optB88-vdW//rev-vdW-DF2 gives the N(CH3)2(ads) layer on ZrSi2(021) (Si-term., c < a < b) (lateral cell area: 0.92 nm²) (remark: not checked against measurements) an average formation energy per adsorbate at a coverage of 1.1 nm⁻², relative to gas-phase CH4, NH3 and H2 of 0.42 eV, an average formation energy per adsorbate at a coverage of 2.2 nm⁻², relative to gas-phase CH4, NH3 and H2 of 0.81 eV, an average formation energy per adsorbate at a coverage of 3.3 nm⁻², relative to gas-phase CH4, NH3 and H2 of 0.94 eV, an average formation energy per adsorbate at a coverage of 4.4 nm⁻², relative to gas-phase CH4, NH3 and H2 of 1.07 eV and an average formation energy per adsorbate at a coverage of 5.5 nm⁻², relative to gas-phase CH4, NH3 and H2 of 1.30 eV. RPBE//rev-vdW-DF2 gives an adlayer of atomic Br on Al-terminated Al3Ta(110) (1.4 nm² cell) (remark: not checked against measurements; lies above a mixture of thinner and denser layers in rev-vdW-DF2) an average formation energy per adsorbate at a coverage of 5.7 nm⁻², relative to gas-phase Br2 of -1.58 eV.